Calculated properties

Formula, Case, Theory, Remark, Result
nitrided SiO2 on the (0001) and (000-1) faces of 4H-SiC, "interstitial H (charge -1; 0.5 Å into the amorphous SiO2 from the interface at the C face (000-1) of 4H-SiC; nearest its centre are H at 0.0 Å, O at 1.0 Å and C at 1.6 Å) in a stack", PBEsol on HSE06 geometries, "atoms' shifts narrowly missed their lab check; one small model of the interface; its carriers may lie in a trap of the stack's own; the H stays a proton, with its electrons on the stack's own atoms", initial-state N 1s binding-energy shift caused by the defect (one atom 2.8 Å from the defect's centre) -0.59 eV; initial-state N 1s binding-energy shift caused by the defect (one atom 3.0 Å from the defect's centre) -0.50 eV; initial-state O 1s binding-energy shift caused by the defect (one atom 3.0 Å from the defect's centre) -0.37 eV; initial-state Si 2p binding-energy shift caused by the defect (one atom 3.0 Å from the defect's centre) -0.78 eV; initial-state O 1s binding-energy shift caused by the defect (one atom 3.1 Å from the defect's centre) -0.72 eV; initial-state O 1s binding-energy shift caused by the defect (one atom 3.3 Å from the defect's centre) -0.68 eV
a-HfO2/a-SiO2 capacitor with TiN(001) top and bottom electrodes and an extra 1.7 O atoms per nm², "N on O's site (2.1 Å into the amorphous SiO2 from the electrode's outer plane; nearest its centre are N at 0.0 Å, Si at 1.7 Å and Ti at 1.7 Å) in a stack", PBEsol on r2SCAN geometries, "atoms' shifts narrowly missed their lab check; one small model of the interface; the stack has a lower, rebuilt form", initial-state N 1s binding-energy shift caused by the defect (one atom 3.2 Å from the defect's centre) -0.12 eV; initial-state O 1s binding-energy shift caused by the defect (mean over 3 atoms 3.3 Å from the defect's centre) 0.00 eV; initial-state Si 2p binding-energy shift caused by the defect (one atom 3.4 Å from the defect's centre) -0.03 eV; initial-state Ti 2p binding-energy shift caused by the defect (one atom 3.5 Å from the defect's centre) 0.04 eV; initial-state Si 2p binding-energy shift caused by the defect (one atom 3.5 Å from the defect's centre) -0.09 eV; initial-state Ti 2p binding-energy shift caused by the defect (one atom 3.6 Å from the defect's centre) 0.01 eV
SiO2-on-Si3N4 structure, "Si dangling bond (backed by two N and one O) with added O (charge 0; spin moment 1 μB; at the interface; nearest its centre are O at 0.8 Å, Si at 0.8 Å and N at 2.1 Å) in a stack", PBEsol on HSE06 geometries, atoms' shifts narrowly missed their lab check; one small model of the interface; a lower structure may be missing, initial-state N 1s binding-energy shift caused by the defect (one atom 3.4 Å from the defect's centre) 0.03 eV; initial-state O 1s binding-energy shift caused by the defect (one atom 3.5 Å from the defect's centre) -0.30 eV; initial-state Si 2p binding-energy shift caused by the defect (one atom 3.8 Å from the defect's centre) -0.03 eV; initial-state N 1s binding-energy shift caused by the defect (one atom 4.2 Å from the defect's centre) 0.02 eV; initial-state O 1s binding-energy shift caused by the defect (one atom 4.3 Å from the defect's centre) -0.21 eV
Si3N4/GaN system (polar GaN orientations), "interstitial H (charge +1; 0.2 Å into the amorphous Si3N4 from the interface at the N face (000-1) of GaN; nearest its centre are H at 0.0 Å, N at 1.0 Å and N at 2.3 Å) in a stack", PBEsol on HSE06 geometries, atoms' shifts narrowly missed their lab check; one small model of the interface, "initial-state N 1s binding-energy shift caused by the defect (one atom 1.0 Å from the defect's centre) 1.95 eV; initial-state N 1s binding-energy shift caused by the defect (one atom 2.3 Å from the defect's centre) 0.55 eV; initial-state Ga 2p binding-energy shift caused by the defect (mean over 2 atoms 2.4 Å from the defect's centre) 0.85 eV; initial-state Ga 2p binding-energy shift caused by the defect (one atom 2.5 Å from the defect's centre) 0.92 eV; initial-state N 1s binding-energy shift caused by the defect (one atom 3.0 Å from the defect's centre) 0.36 eV; initial-state Si 2p binding-energy shift caused by the defect (one atom 3.0 Å from the defect's centre, the lower in value of 2 sorts there) 0.31 eV"